Calculated properties

1. α-cristobalite SiO2(101) with 4.9 single silanols per nm², Hf atom (in C10H12HfLaO3; bonded to 3 O, and to 2 O of the surface) of the adsorbed product of the step Hf-O-H* + LaCp3 → Hf-O-La(C5H5)2* + CpH (earlier: HfCl4 binds at O-H and loses Cl as HCl, then H2O replaces the grafted group's Cl with OH, releasing HCl (three times)), coverage 0.61 per nm²: r2SCAN ΔSCF on r2SCAN+rVV10 geometries (remark: its lab check passed, but had no case like this; its calibration, in a metal, may not carry over; the product may have lower forms; less sure, as electrons probably drifted into a level that the hole pulls down; less sure for a transition metal in a compound) core-level Hf 4f7/2 binding energy (from the vacuum level of the adsorbate-free surface, calibrated to one measured line) 22.48 eV
2. hydroxyl-covered monoclinic HfO2(-111) with OH densities of 2.3 nm⁻² (terminal) and 2.3 nm⁻² (bridging), surface Hf atom (bonded to 7 O; 1.8 Å below the adsorbate-free surface's top heavy atom) beside reacted acetic acid (split into C2H3O2 (on Hf) and H (on O)), 0.76 nm⁻² coverage: r2SCAN ΔSCF on r2SCAN+rVV10 geometries (remark: its lab check passed, but had no case like this; its calibration, in a metal, may not carry over; other products may be lower; less sure for a transition metal in a compound) core-level Hf 4f7/2 binding energy (from the vacuum level of the adsorbate-free surface, calibrated to one measured line) 21.50 eV
3. bare Cu(111), Hf atom (bonded to 4 O, and to 2 Cu of the surface) of intact adsorbed Hf(OMe)4, coverage 1.14 per nm²: PBEsol ΔSCF on r2SCAN+rVV10 geometries (remark: its lab check passed, but had no case like this; its calibration, in a metal, may not carry over; less sure for a transition metal in a compound) core-level Hf 4f7/2 binding energy (from the Fermi level, calibrated to one measured line) 15.55 eV
4. Si(100)-(2×1):H,OH with one of each on every dimer and all OH along the same edge of the row, Hf atom (in Cl3Hf; bonded to 3 Cl, and to 2 O of the surface) of the adsorbed product of the step O-H* + HfCl4 → O-HfCl3* + HCl, 0.85 nm⁻² coverage: PBEsol ΔSCF on r2SCAN+rVV10 geometries (remark: its lab check passed, but had no case like this; its calibration, in a metal, may not carry over; the product may have lower forms; less sure, as electrons probably drifted into a level that the hole pulls down; less sure for a transition metal in a compound) core-level Hf 4f7/2 binding energy (from the vacuum level of the adsorbate-free surface, calibrated to one measured line) 21.20 eV
5. pristine Mo(110), Hf atom (bonded to 4 Cl, and to 4 Mo of the surface) of intact adsorbed HfCl4, 0.89 nm⁻² coverage: RPBE ΔSCF on r2SCAN+rVV10 geometries (remark: its lab check passed, but had no case like this; its calibration, in a metal, may not carry over; less sure for a transition metal in a compound) core-level Hf 4f7/2 binding energy (from the Fermi level, calibrated to one measured line) 15.13 eV
6. bare β-Si3N4(0001), Hf atom (bonded to 4 N, and to 3 N of the surface) of intact adsorbed Hf(NMe2)4, coverage 0.67 per nm²: PBEsol ΔSCF on r2SCAN+rVV10 geometries (remark: its lab check passed, but had no case like this; the surface is metastable, as it has a lower form; partly dissociated, with a bond stretched by over 18%; its calibration, in a metal, may not carry over; less sure, as electrons probably drifted into a level that the hole pulls down; less sure for a transition metal in a compound) core-level Hf 4f7/2 binding energy (from the vacuum level of the adsorbate-free surface, calibrated to one measured line) 21.74 eV
7. bare Co(0001), Hf atom (bonded to 4 Cl, and to 3 Co of the surface) of intact adsorbed HfCl4, coverage 1.19 per nm²: PBEsol ΔSCF on r2SCAN+rVV10 geometries (remark: its lab check passed, but had no case like this; its calibration, in a metal, may not carry over; about the mean of a spin-split line; less sure for a transition metal in a compound) core-level Hf 4f7/2 binding energy (from the Fermi level, calibrated to one measured line) 15.40 eV
8. AlN(10-10) with 1 ML of NH2 on Al and 1 ML of H on N (1 ML = one per top-layer atom of that element), Hf atom (in C9H24HfN3; bonded to 3 N, and to 2 N of the surface) of the adsorbed product of the step N-H* + Hf(NEtMe)4 → N-Hf(NEtMe)3* + HNEtMe, 1.08 nm⁻² coverage: HSE06 ΔSCF on r2SCAN+rVV10 geometries (remark: its lab check passed, but had no case like this; its calibration, in a metal, may not carry over; the product may have lower forms; less sure for a transition metal in a compound) core-level Hf 4f7/2 binding energy (from the vacuum level of the adsorbate-free surface, calibrated to one measured line) 19.03 eV